Compound	Method	Remark	Result
a single Pd adatom on monolayer 1T-PtSe2	transition-state theory on rev-vdW-DF2 with r2SCAN+rVV10's prefactor	the same calculation in r2SCAN+rVV10 missed its lab check on barriers	hop frequency per pathway in the easiest direction at 25 °C 1e+09 s⁻¹; hop frequency per pathway in the easiest direction at 100 °C 4.5e+09 s⁻¹; hop frequency per pathway in the easiest direction at 250 °C 2.4e+10 s⁻¹; hop frequency per pathway in the easiest direction at 400 °C 6.1e+10 s⁻¹
a single Sn adatom on Rh(111)	transition-state theory on r2SCAN+rVV10 with PBEsol's prefactor	this method missed its lab check on barriers; the slab's magnetism may be an artefact	hop frequency per pathway in the easiest direction at 25 °C 8e+09 s⁻¹; hop frequency per pathway in the easiest direction at 100 °C 2.3e+10 s⁻¹
a single Nb adatom on Mg(0001)	transition-state theory on RPBE with r2SCAN+rVV10's prefactor	the same calculation in r2SCAN+rVV10 missed its lab check on barriers; only a scale, as the barrier is under 3 kT	hop frequency per pathway in the easiest direction at 25 °C 2.5e+11 s⁻¹; hop frequency per pathway in the easiest direction at 100 °C 3.5e+11 s⁻¹; hop frequency per pathway in the easiest direction at 250 °C 5.2e+11 s⁻¹; hop frequency per pathway in the easiest direction at 400 °C 6.5e+11 s⁻¹
a single Sb adatom on Ru(10-10)	transition-state theory on r2SCAN+rVV10 with PBEsol's prefactor	this method missed its lab check on barriers; the slab's magnetism may be an artefact; the prefactor is assumed, and may be tenfold off	hop frequency per pathway in the easiest direction at 25 °C 86000 s⁻¹; hop frequency per pathway in the easiest direction at 100 °C 2.6e+06 s⁻¹; hop frequency per pathway in the easiest direction at 250 °C 1.3e+08 s⁻¹; hop frequency per pathway in the easiest direction at 400 °C 1.1e+09 s⁻¹
isolated Ga adatom on H-passivated Si(111) with one H per top-layer Si atom	transition-state theory on rev-vdW-DF2 with r2SCAN+rVV10's prefactor	the same calculation in r2SCAN+rVV10 missed its lab check on barriers; only a scale, as the barrier is under 3 kT	hop frequency per pathway in the easiest direction at 100 °C 1.2e+11 s⁻¹; hop frequency per pathway in the easiest direction at 250 °C 2.5e+11 s⁻¹; hop frequency per pathway in the easiest direction at 400 °C 3.9e+11 s⁻¹
single Al atom adsorbed on Au(111) at a biaxial strain of −3%	transition-state theory on PBEsol with r2SCAN+rVV10's prefactor	not checked against measurements	hop frequency per pathway in the easiest direction at 25 °C 5.2e+10 s⁻¹; hop frequency per pathway in the easiest direction at 100 °C 1.2e+11 s⁻¹
isolated Al adatom on a 1T-SnS2 monolayer	transition-state theory on rev-vdW-DF2 with r2SCAN+rVV10's prefactor	the same calculation in r2SCAN+rVV10 missed its lab check on barriers	hop frequency per pathway in the easiest direction at 25 °C 1.2e-09 s⁻¹; hop frequency per pathway in the easiest direction at 100 °C 3.7e-05 s⁻¹; hop frequency per pathway in the easiest direction at 250 °C 5.0 s⁻¹; hop frequency per pathway in the easiest direction at 400 °C 3500 s⁻¹
single Cr adatom on 1L-WS2	transition-state theory on HSE06//r2SCAN+rVV10 with r2SCAN+rVV10's prefactor	the same calculation in r2SCAN+rVV10 missed its lab check on barriers; only a scale, as the barrier is under 3 kT	hop frequency per pathway in the easiest direction at 100 °C 3.4e+11 s⁻¹; hop frequency per pathway in the easiest direction at 250 °C 7e+11 s⁻¹; hop frequency per pathway in the easiest direction at 400 °C 1e+12 s⁻¹
single Zn adatom on 1L-MoTe2	transition-state theory on PBEsol with r2SCAN+rVV10's prefactor	the same calculation in r2SCAN+rVV10 missed its lab check on barriers; only a scale, as the barrier is under 3 kT	hop frequency per pathway in the easiest direction at 25 °C 6.5e+10 s⁻¹; hop frequency per pathway in the easiest direction at 100 °C 1.1e+11 s⁻¹; hop frequency per pathway in the easiest direction at 250 °C 2.1e+11 s⁻¹; hop frequency per pathway in the easiest direction at 400 °C 2.9e+11 s⁻¹
single Hf adatom on clean RuAl(110)	transition-state theory on r2SCAN+rVV10 with rev-vdW-DF2's prefactor	this method missed its lab check on barriers; the slab's magnetism may be an artefact	hop frequency per pathway in the easiest direction at 25 °C 7e-12 s⁻¹; hop frequency per pathway in the easiest direction at 100 °C 3.9e-07 s⁻¹; hop frequency per pathway in the easiest direction at 250 °C 0.097 s⁻¹; hop frequency per pathway in the easiest direction at 400 °C 96 s⁻¹
lone zirconium adatom on otherwise adsorbate-free β-Mo2N(001)	transition-state theory on r2SCAN+rVV10 with rev-vdW-DF2's prefactor	this method missed its lab check on barriers; the slab's magnetism may be an artefact	hop frequency per pathway in the easiest direction at 25 °C 0.088 s⁻¹; hop frequency per pathway in the easiest direction at 100 °C 41 s⁻¹; hop frequency per pathway in the easiest direction at 250 °C 45000 s⁻¹; hop frequency per pathway in the easiest direction at 400 °C 2.2e+06 s⁻¹
single Cu atom adsorbed on Ti(0001) at a biaxial strain of −3%	transition-state theory on r2SCAN+rVV10 with PBEsol's prefactor	not checked against measurements; the clean slab's structure differs between functionals; only a scale, as the barrier is under 3 kT	hop frequency per pathway in the easiest direction at 25 °C 1.6e+12 s⁻¹; hop frequency per pathway in the easiest direction at 100 °C 1.7e+12 s⁻¹; hop frequency per pathway in the easiest direction at 250 °C 1.7e+12 s⁻¹; hop frequency per pathway in the easiest direction at 400 °C 1.7e+12 s⁻¹
single In adatom on clean MgO(100)	transition-state theory on HSE06//r2SCAN+rVV10 with r2SCAN+rVV10's prefactor	the same calculation in r2SCAN+rVV10 missed its lab check on barriers; only a scale, as the barrier is under 3 kT	hop frequency per pathway in the easiest direction at 25 °C 1.3e+11 s⁻¹; hop frequency per pathway in the easiest direction at 100 °C 1.9e+11 s⁻¹; hop frequency per pathway in the easiest direction at 250 °C 2.9e+11 s⁻¹; hop frequency per pathway in the easiest direction at 400 °C 3.6e+11 s⁻¹
single Hf adatom on clean NiAl(110)	transition-state theory on rev-vdW-DF2 with r2SCAN+rVV10's prefactor	the same calculation in r2SCAN+rVV10 missed its lab check on barriers	hop frequency per pathway in the easiest direction at 25 °C 40 s⁻¹; hop frequency per pathway in the easiest direction at 100 °C 6600 s⁻¹; hop frequency per pathway in the easiest direction at 250 °C 2.2e+06 s⁻¹; hop frequency per pathway in the easiest direction at 400 °C 5.5e+07 s⁻¹
single Na adatom on 1L-MoS2	transition-state theory on r2SCAN+rVV10	this method missed its lab check on barriers; may depend on the cell and k-mesh; only a scale, as the barrier is under 3 kT	hop frequency per pathway in the easiest direction at 250 °C 2.5e+11 s⁻¹; hop frequency per pathway in the easiest direction at 400 °C 4.2e+11 s⁻¹
single Cu adatom on monolayer WSe2 under 3% of biaxial tension	transition-state theory on rev-vdW-DF2 with r2SCAN+rVV10's prefactor	the same calculation in r2SCAN+rVV10 missed its lab check on barriers	hop frequency per pathway in the easiest direction at 25 °C 4.8e+09 s⁻¹; hop frequency per pathway in the easiest direction at 100 °C 1.9e+10 s⁻¹; hop frequency per pathway in the easiest direction at 250 °C 9.5e+10 s⁻¹; hop frequency per pathway in the easiest direction at 400 °C 2.3e+11 s⁻¹
lead adatom on hafnium (0001)	transition-state theory on PBEsol	the same calculation in r2SCAN+rVV10 missed its lab check on barriers; only a scale, as the barrier is under 3 kT	hop frequency per pathway in the easiest direction at 250 °C 6.1e+10 s⁻¹; hop frequency per pathway in the easiest direction at 400 °C 1.2e+11 s⁻¹
magnesium adatom on rhenium (0001)	transition-state theory on r2SCAN+rVV10	this method missed its lab check on barriers; only a scale, as the barrier is under 3 kT	hop frequency per pathway in the easiest direction at 250 °C 2.4e+11 s⁻¹; hop frequency per pathway in the easiest direction at 400 °C 4.2e+11 s⁻¹
magnesium adatom on aluminum (111)	transition-state theory on PBEsol with r2SCAN+rVV10's prefactor	the same calculation in r2SCAN+rVV10 missed its lab check on barriers; only a scale, as the barrier is under 3 kT	hop frequency per pathway in the easiest direction at 25 °C 7.5e+11 s⁻¹; hop frequency per pathway in the easiest direction at 100 °C 9.1e+11 s⁻¹; hop frequency per pathway in the easiest direction at 250 °C 1.1e+12 s⁻¹; hop frequency per pathway in the easiest direction at 400 °C 1.3e+12 s⁻¹
single Ru adatom on 1L-MoSe2	transition-state theory on rev-vdW-DF2	the same calculation in r2SCAN+rVV10 missed its lab check on barriers; the prefactor is assumed, and may be tenfold off	hop frequency per pathway in the easiest direction at 25 °C 1.8e-05 s⁻¹; hop frequency per pathway in the easiest direction at 100 °C 0.077 s⁻¹; hop frequency per pathway in the easiest direction at 250 °C 1100 s⁻¹; hop frequency per pathway in the easiest direction at 400 °C 240000 s⁻¹
isolated Fe adatom on the clean (001) surface of tetragonal β-Mo2N-type W2N	transition-state theory on rev-vdW-DF2	the same calculation in r2SCAN+rVV10 missed its lab check on barriers; the adatom is metastable, as it's lower once it enters or rearranges the surface; the surface is metastable, as it has a lower form	hop frequency per pathway in the easiest direction at 25 °C 0.00014 s⁻¹; hop frequency per pathway in the easiest direction at 100 °C 0.29 s⁻¹; hop frequency per pathway in the easiest direction at 250 °C 1700 s⁻¹; hop frequency per pathway in the easiest direction at 400 °C 210000 s⁻¹
Co/Cu(111) (single Co adatom, 0.25 ML I)	transition-state theory on RPBE with r2SCAN+rVV10's prefactor	not checked against measurements; the search for paths was incomplete; the added element's arrangement is assumed; only a scale, as the barrier is under 3 kT	hop frequency per pathway in the easiest direction at 250 °C 1.9e+11 s⁻¹; hop frequency per pathway in the easiest direction at 400 °C 3.4e+11 s⁻¹
a single Co adatom on Mo(110) under 3% of biaxial compression	transition-state theory on r2SCAN+rVV10	not checked against measurements; functionals disagree on its spin	hop frequency per pathway in the easiest direction at 25 °C 1.9e+06 s⁻¹; hop frequency per pathway in the easiest direction at 100 °C 3.2e+07 s⁻¹; hop frequency per pathway in the easiest direction at 250 °C 8.2e+08 s⁻¹; hop frequency per pathway in the easiest direction at 400 °C 4.9e+09 s⁻¹
zinc adatom on silver (100)	transition-state theory on PBEsol with r2SCAN+rVV10's prefactor	the same calculation in r2SCAN+rVV10 missed its lab check on barriers	hop frequency per pathway in the easiest direction at 25 °C 600000 s⁻¹; hop frequency per pathway in the easiest direction at 100 °C 1.4e+07 s⁻¹; hop frequency per pathway in the easiest direction at 250 °C 5.4e+08 s⁻¹; hop frequency per pathway in the easiest direction at 400 °C 4e+09 s⁻¹